Ca2IrPd3Sb4 (No. 115) | DFT-r2SCAN | mass density: 8.02 g/cm^3
AgCl6NiRb (No. 149) | DFT-HSE06 | calculated bandgap energy: 1.40 eV
TaCrP (P4/nmm) | DFT-r2SCAN | optical absorption per unit volume of a small spherical particle in water between 400 and 700 nm: 9.8 μm²/μm³ | optical absorption per unit volume of a small spherical particle in water between 700 and 1350 nm: 3.6 μm²/μm³
BaGeRh2Sn (No. 107) | DFT-r2SCAN | (ρλ)_max (worst transport axis): 35.2 ×10⁻¹⁶ Ω m²
RbAgPuBr6 (P-31c) | r2SCAN+U | band center ε_5f − E_VBM of occupied Pu states: -2.41 eV | n(Br 4p) per atom summed over filled states: 5.4 | band center ε_4p − E_VBM of occupied Br states: -1.97 eV
ε-NiIn (P6/mmm) | DFT-r2SCAN | width of the photon-energy range with hyperbolic dispersion: 0.00 eV | mean interband ε″ (800–2500 nm): 32
MnCuAl (P4/nmm) | DFT-r2SCAN | formation enthalpy: -0.19 eV/atom
Co2SbY5 (No. 69) | DFT-r2SCAN | largest magnetic moment from the spin density integrated over an atomic sphere: 1.42 Bohr magnetons | total energy of the lowest non-AM ordering minus that of the lowest AM ordering: -31 meV per magnetic atom
Mg2Ni3Sc2 (No. 166) | DFT-r2SCAN | mean Sc Bader volume: 11.4 Å³ | mean Mg Bader volume: 7.4 Å³ | mean Ni Bader volume: 25.9 Å³
O9Sr3V2Zr (No. 5) | r2SCAN+U | volume per atom: 12.4 A^3/atom
C10H12BrNO3 (P21) | r2SCAN + spin-orbit coupling | energy separation of the spin-split valence bands: 30 meV | conduction-electron spin splitting: 0.00 meV
ordered Rb0.25Li0.75ZnF3 (No. 204) | DFT-r2SCAN | me*: 0.54 m_e
Ca3MnAl3Si2 (P-62m) | DFT-r2SCAN | Im ε_inter at ħω = 3 eV: 16 | Im ε_inter at ħω = 5 eV: 6.6
AlMg11Sr (No. 12) | DFT-r2SCAN | (ρλ)_max (worst transport axis): 21.0 ×10⁻¹⁶ Ω m²
C9H6Cd2Cl3N7 (No. 4) | r2SCAN+rVV10 | mean Cd Bader volume: 15.7 Å³ | mean C Bader volume: 10.0 Å³ | mean N Bader volume: 13.0 Å³ | mean H Bader volume: 6.3 Å³ | mean Cl Bader volume: 30.4 Å³
RbBeInCl4 (P21/m) | DFT-HSE06 | calculated minimum direct band gap: 4.90 eV | bandgap calculated with spin–orbit coupling (SOC): 4.67 eV